DFT results

Within DFT-r2SCAN, a neutral vacant Pd site in SrPdGa3 (#63) (Pd-rich limit) is found to have a formation energy without structural relaxation of 2.27 eV and a change in total magnetic moment of 0.0 Bohr magnetons.
Within r²SCAN+rVV10, the (0001) surface of CaZn2Sb2 (P-3m1) (ending in Zn over Sb) is found to have a displacement of surface zinc atoms away from the middle of the slab of -0.39 angstrom.
Within r²SCAN+rVV10, a neutral Te vacancy in rhombohedral Sb2Te3 (R-3m) (site 6c at 0 0 0.21, Te-rich) is found to have a change in total magnetic moment of 0.0 Bohr magnetons.
Within DFT-r2SCAN, ABW-type LiZnPO4·H2O (1 1 0) (terminated by H over O, a half layer of Li2H4, O, O, H and ZnPO2, from the bulk band edges) is found to have an ionization potential of 7.0 eV.
Eu at the Bi position in ε-Bi2O3 was studied in r²SCAN with HSE06 band edges, where its photoluminescence linewidth at 300 K for recombination of a valence-band hole with the defect in charge state -1 equals 0.43 eV.
Within r²SCAN+rVV10, a single Au ↔ Ge site swap in Au2GeS3 (#36) (charge: 0) is found to have a site-exchange energy for two neighboring atoms of 2.30 eV.
Ba3AgBiO6 (01-12) (#167) (terminated by a half layer of Bi over O, from the bulk band edges) was studied in DFT-HSE06, where its ionization potential equals 5.0 eV.
A neutral vacant O site in Sr2CuSi2O7 (#113) (Wyckoff position 8f (0.08, 0.19, 0.82), in the O-rich limit) was studied in DFT-r2SCAN, where its formation energy without structural relaxation equals 5.52 eV.
A neutral O vacancy in Ag2OF2 (C2/m) (O-rich) was studied in DFT-r2SCAN, where its energy of formation equals 0.8 eV.
Sn on As's site in BaGa2As2 (P21/c) (site 4e at 0.24 0.68 0.05, in the growth that favours it most) was studied in r²SCAN+rVV10 with HSE06 band edges, where its defect formation energy at mid-gap equals 0.65 eV.
Within DFT-r2SCAN, BiScO4 (0 1 0) (#13) (terminated by 2 O over Sc) is found to have a displacement of surface oxygen atoms away from the middle of the slab of -0.01 angstrom.
Mg at the Ca position in CaO was studied in r²SCAN with HSE06 band edges, where its ε(+1/0) − Ev equals 0.33 eV and its Ec − ε(+1/0) equals 4.98 eV.